Tl2Ba2Ca2Cu3O10 (I4/mmm): theory against experiment

Density. Calculations give 6.9 g/cm³ with DFT-r2SCAN. In the lab it is 6.96 g/cm³.